ZnTi2Se4 (#227) was studied in r²SCAN, where its bulk modulus equals 73 GPa.

Within r²SCAN, OsCu2Zn3 (#65) is found to have a bulk modulus of 168 GPa.